Computed values

With r2SCAN meta-GGA, we obtain for Cu₃In₃Ta₂S₈ [C2] a hole effective mass along b of 1.0 m_e, an effective hole mass along the ab-plane normal of 7.3 m_e and a hole eff. mass (a direction) of 18 m_e. Calculations on HgCdGeSe₄ [I4̄] with r2SCAN+rVV10 yield a m* of holes parallel to the (001) plane of 0.64 m_e and an effective hole mass along the crystallographic c axis of 0.73 m_e. Calculations on BaBiSe₃ [C2/m] with r2SCAN+rVV10 yield a hole effective mass along b of 0.18 m_e, an effective mass of holes at 9° to the c-axis of 1.0 m_e and a hole effective mass at 9° from the normal to the bc plane of 1.3 m_e. With r2SCAN meta-GGA, we obtain for OsSbSe [P21/c] a hole effective mass along b of 0.63 m_e, a hole effective mass at 4° from the normal to the bc plane of 1.1 m_e and an effective mass of holes at 4° to the c-axis of 1.9 m_e. With r2SCAN meta-GGA, we obtain for CaPbCdO₂Cl₂ [Cm] an effective mass of holes at 5° to the ab-plane normal of 1.1 m_e, a hole effective mass along b of 2.3 m_e and a valence-band hole effective mass at an angle of 5° to a of 5.6 m_e. With r2SCAN+rVV10, we obtain for C₁₀H₆OS₂ [P2₁2₁2₁] a hole effective mass along b of 24 m_e and an effective hole mass along the crystallographic c axis of 43 m_e. With r2SCAN meta-GGA, we obtain for YCmZr₂O₇ [Imma] a hole eff. mass (a direction) of 5.1 m_e, an effective hole mass along the crystallographic c axis of 9.6 m_e and a hole effective mass along b of 16 m_e. Calculations on manganese disulphide [P3̄m1] with r2SCAN+rVV10 yield a m* of holes parallel to the (001) plane of 0.45 m_e and an effective hole mass along the crystallographic c axis of 2.2 m_e. Calculations on C₁₄H₁₂CaN₂O₁₀ [P1̄] with r2SCAN+rVV10 yield a hole effective mass along a direction 22° from [11̄1] of 12 m_e, a hole effective mass at 19° from the normal to the bc plane of 18 m_e and a hole effective mass along a direction 17° from [011] of 41 m_e. With r2SCAN+rVV10, we obtain for Cs₂Li₃GaSe₄ [Ibam] an effective hole mass along the crystallographic c axis of 1.1 m_e, a hole eff. mass (a direction) of 2.5 m_e and a hole effective mass along b of 5.0 m_e. With r2SCAN meta-GGA, we obtain for NaLiCO3 [P-6] a m* of holes parallel to the (001) plane of 8.5 m_e. Calculations on RbNaCu2F8 [I-4] with r2SCAN meta-GGA yield a m* of holes parallel to the (001) plane of 12 m_e and an effective hole mass along the crystallographic c axis of 40 m_e. Calculations on SrGdO(BO₃) [Pnma] with r2SCAN meta-GGA yield an effective hole mass along the crystallographic c axis of 1.9 m_e, a hole eff. mass (a direction) of 5.5 m_e and a hole effective mass along b of 15 m_e. With r2SCAN+U, we obtain for LiMo₃O₈ [C2/m] a hole eff. mass (a direction) of 3.8 m_e and a hole effective mass along b of 7.8 m_e. With r2SCAN+rVV10, we obtain for C8H8ClNO6 [P-1] a valence-band hole effective mass at an angle of 2° to a of 2.1 m_e and an effective hole mass along a direction 5 degrees from the crystallographic b axis of 39 m_e. Calculations on RbTlMgCl₄ [P2₁/m] with r2SCAN+rVV10 yield a valence-band hole effective mass at an angle of 7° to a of 0.97 m_e, a hole effective mass along b of 6.8 m_e and an effective mass of holes at 7° to the ab-plane normal of 8.2 m_e.